Compound; Space group; Theory; Remark; Formation energy from the elements [eV per atom]; measured
Co6MoTa; P4/mmm, tetragonal; DFT-PBE; -; -0.13; -
L12 FeNi3; -; DFT-r2SCAN; doubtful: it includes the strain energy of another functional's geometry; -0.12; -
CaHgLa4Se8; I-4, tetragonal; PET-MAD-S 1.6 (machine-learned potential); -; -1.99; -
α-quartz germanium dioxide; -; DFT-r2SCAN; doubtful: it includes the strain energy of another functional's geometry; -1.72; formation enthalpy = -551 kJ/mol (hexagonal, 298 K)
KLaO2; P63/mmc, hexagonal; DFT-PBEsol; -; -2.52; -
HfNi6Ti; P-6m2, hexagonal; DFT-PBEsol; -; -0.51; -
GeSiTi2; Pmmm, orthorhombic; DFT-r2SCAN; doubtful: it includes the strain energy of another functional's geometry; -0.49; -
Se3ThZn; Cmcm, orthorhombic; DFT-r2SCAN; doubtful: it includes the strain energy of another functional's geometry; -1.45; -
GeTe4Zr; Cmc21, orthorhombic; PET-OMAD-S (machine-learned potential); doubtful: it includes the strain energy of another functional's geometry; -0.53; -
MoS8Sn2W; Pmm2, orthorhombic; DFT-r2SCAN; doubtful: it includes the strain energy of another functional's geometry; -0.33; -
GeO8SiZr2; I-4, tetragonal; DFT-PBE; -; -2.79; -
CsCl-type cobalt monosilicide; -; DFT-PBE; -; -0.41; CoSi (P213): formation enthalpy = -100 kJ/mol (298 K)